First-principles data

## orthorhombic Bi2O2S (bismuth oxysulfide) (Pnnm), +1% uniaxial strain along [001]
r2SCAN results
energy relative to the unstrained cell: 0.742 meV/atom
uniaxial stress, positive in tension: 1.314 GPa

## InAl4Sb5 (Imm2), +3% biaxial strain in the (001) plane
PBEsol results
remark: without LO-TO splitting
highest zone-center phonon: 300 cm⁻¹

## cubic ordered Mg0.25Cd0.75O (P-43m), +1.5% uniaxial strain along [110]
r2SCAN results
theoretical smallest direct gap: 0.849 eV

## orthorhombic Si3Ge2Sn (Imm2)
AM05 results
remark: doubtful: the gap is so narrow that the bands may be inverted
electron effective mass: 0.26 electron masses

## hexagonal Sr5Mg (P-62m), on the lattice of Ca5Mg
LDA results
remark: doubtful: the average over energy may be far from the value at the Fermi level itself, and can even change the other way
density of states within about 0.2 eV of the Fermi level: 0.905 states/eV per atom

## monoclinic KSnHI2 (P21/m)
rVV10 results
formation energy: -0.87 eV per atom

## tetragonal Co4Al3Ge (P4/mmm), -1% biaxial strain in the (001) plane
optB86b-vdW results
density of states within about 0.2 eV of the Fermi level: 0.500 states/eV per atom
spin polarisation near the Fermi level: 24.53 %
largest spin moment on one atom: 0.532 μB

## tetragonal Mg4NbO5 (I4/m)
MACE-MPA-0 (machine-learned potential) results
volume: 10.3 Å³ per atom

## rhombohedral Ti2NbV3N6 (R3)
PBEsol results
density of states within about 0.4 eV of the Fermi level: 0.545 states/eV per atom
shear modulus (Hill average): 215.7 GPa
Young's modulus (Hill average): 527.8 GPa
elastic constant C11: 534.3 GPa
elastic constant C12: 160.3 GPa
elastic constant C13: 194.8 GPa

## monoclinic GeC2O4 (C2/c)
rev-vdW-DF2 results
hole mass (harmonic mean over directions): 1.779 m_e

## cubic TiGe (P213), on the lattice of CrGe
MACE-MPA-0 (machine-learned potential) results
lowest optical phonon at the zone centre (negative if imaginary): 113.4 cm⁻¹

## tetragonal SrCrO4 (strontium chromate) (I41/amd)
PBEsol results
static dielectric constant: 7.5

## cubic Sr2RuH6 (Fm-3m)
r²SCAN+D3(BJ)-ATM results
theoretical band gap: 2.58 eV

## tetragonal GaAlPSb (P-4m2)
r2SCAN results
electron effective mass: 0.15 electron masses

## monoclinic InGaAl2P4 (Cm), -4.5% biaxial strain in the (001) plane
PBEsol results
volume: 20.4 Å³ per atom

## trigonal CsNaZn2P2 (P-3m1)
PET-OMat-S (machine-learned potential) results
formation energy: -0.43 eV per atom